First-principles data

Crystal  Space group  System  Theory  Remark  Result
monoclinic (P21/c) ZrO2 with Sc on 3.12% of the cation sites and Cl on 1.56% of the anion sites  -  stress-free, one quasi-random Zr31ScO63Cl cell  PBEsol  not checked against measurements  ε∞ (mean) 5.35
amorphous oxide with a metal composition of In:Ga:Zn = 2:2:1  -  O atom (bonded to 1 In, 1 Ga and 2 Zn at 1.94 to 2.29 Å), defect-free, melt-quenched sample 4  LAK on r2SCAN geometries  such values missed their lab check; a learned potential made the glass  oxygen-17 quadrupolar coupling C_Q 2.72 MHz
elementary step cyclo[CH(O)CHCHCHCHCHCHCH]* → cyclo[CHCHCHCHCHCHCHCH]* + O* on the Cu(111) surface  -  -  optB88-vdW//rev-vdW-DF2  not checked against measurements  reaction energy relative to isolated adsorbed species, without coadsorbate interactions -0.63 eV
bare TiN(100)  -  MoOCl4 adsorbed on a full inhibitor layer of pyridine (bound by pyridine → C5H4N* + ½ H2; 4.5 per nm²), 1.78 nm² cell  transition-state theory on r2SCAN+rVV10  not checked against measurements; each molecule is taken to wait as the bound ion; the adsorbed precursor is ionized, so this holds only at about one per cell; with estimated vibrations  molecular desorption activation energy from the local Arrhenius slope at 400 °C 2.63 eV; log10(A_des / s⁻¹) for molecular desorption at 400 °C 16.6; log10 of the molecular desorption rate constant in s⁻¹ at 250 °C -8.7; log10 of the molecular desorption rate constant in s⁻¹ at 400 °C -3.1; log10 of the molecular desorption rate constant in s⁻¹ at 550 °C 0.5
amorphous WO3, OH coverage 4.1 nm⁻² (native WOx model)  -  reaction O-[C3H9Si]* + MoCl5 → O-MoCl4* + [C3H9Si]Cl at a full inhibitor layer of (dimethylamino)trimethylsilane (bound by SiMe3(NMe2) + H* → SiC3H9* + C2H7N; 2.7 per nm²), cell footprint 1.46 nm²  HSE06-D3(BJ)//r2SCAN+rVV10  not checked against measurements; a surface atom is drawn up, over an unknown barrier; an unconfirmed saddle; one patch of a glass that a learned potential made  ETS relative to the separated reactants 1.53 eV; energy barrier with respect to the adsorbed state 2.17 eV
Hf0.5Zr0.5O2, polar orthorhombic Pca21 structure, O sublattice 1.56% vacant with no charge compensation  -  biaxially strained (+2%) (111) film, one Hf16Zr16O63 special quasi-random supercell, monodomain state, direction 1 the long axis and direction 3 the polar axis, with P measured from fluorite  r²SCAN  not checked against measurements  elastic stiffness coefficient c44 (Voigt notation) 84 GPa; elastic stiffness coefficient c55 (Voigt notation) 66 GPa; elastic stiffness coefficient c66 (Voigt notation) 110 GPa
amorphous InGaZnO4 generated with a cooling rate of 270 K/ps  -  O atom (bonded to 1 In, 2 Ga and 1 Zn at 1.88 to 2.08 Å), defect-free, melt-quenched sample 4  r²SCAN  such values missed their lab check; a learned potential made the glass  oxygen-17 quadrupolar coupling C_Q 1.98 MHz; asymmetry parameter η of the electric field gradient tensor 0.17
atomic O adsorbed on aminated monoclinic HfO2(001), with 3.8 bridging NH2 and 3.8 bridging OH per nm²  -  θ = 0.95 nm⁻²  r2SCAN+rVV10  the surface is metastable, as it has a lower form; at best metastable, as a reacted form is lower in r2SCAN+rVV10; a bond of the surface opens  q_ads (Bader, net) -0.74 e; vacuum-level change caused by the adsorbate 0.19 eV; adsorbate magnetic moment, Hirshfeld spin analysis, magnitude 0.00 μB
lone potassium adatom on suspended monolayer 1H-TaS2 with one oxygen dopant replacing an S atom of the upper face  -  -  rev-vdW-DF2  the same calculation in r2SCAN+rVV10 missed its lab check  E_ads at the most favorable site, referenced to the isolated atom, positive for binding 3.66 eV; energy of the transition state for crossing the sheet, with the free atom as zero 4.20 eV; most favourable site energy per K atom relative to bulk K -2.83 eV; formation energy of the pass-through transition state, referenced to bulk K 5.03 eV; energy of the lowest-energy site referenced to the adatom on the pristine sheet -0.25 eV; saddle-point energy for permeation through the sheet, relative to an adatom on the pristine sheet 7.61 eV
RhAl  Pm-3m  isolated [100] nanowire with a diameter of 0.48 nm, made, Al2Rh2 per period, 4 atoms in total  PBEsol on rescaled r2SCAN geometries  not checked against measurements  energy per atom relative to the bulk crystal at 0 K 1.823 eV atom⁻¹; (E − E_bulk)/A at 0 K (A the nominal surface area) 2.64 J/m²
the reaction Co(CH3CH(CH3)NCHCHNC(CH3)CH3)* → Co* + CH3CH(CH3)NCHCHNC(CH3)CH3* on Al/Co-terminated CoAl(110)  -  -  RPBE//rev-vdW-DF2  the saddle has no imaginary mode on a rigid slab; may include the slab's own magnetism; the program warned about an electronic state  forward barrier Ea,fwd, referenced to the adsorbed reactant 1.16 eV
sinoite (Si2N2O)  -  N-on-O antisite adjacent to an O vacancy (N_O–V_O), q = +1  r²SCAN  such values missed their lab check  initial-state N 1s core-level binding-energy shift relative to the perfect crystal, averaged over 2 atoms 3.8 Å from the defect center 1.46 eV